Formula & Case & Method & Remark & Activation barrier from the adsorbed reactant [eV] \\
\hline
reaction (CH₃)₂NNH₂* → N(CH₃)₂* + NH₂* on Ru(0001) precovered with 0.6 cymene per nm² & 1.59 nm² cell, cymene: p-cymene & r2SCAN+rVV10//rev-vdW-DF2 & the same calculation in rev-vdW-DF2 missed its lab check on clean surfaces' barriers & 0.45 \\
the reaction CHOH* → COH* + H* on Si/Ti-terminated C54-TiSi2(131) (axes a < b < c) & - & RPBE//rev-vdW-DF2 & - & 0.91 \\